Simulation summary

Crystal, Space group, Method, Mixing enthalpy with respect to Cmmm InGaP2 and Cmmm InGaAs2 [meV per atom]
ordered In0.5Ga0.5As0.5P0.5, "P1, No. 1", BEEF-vdW, 6.629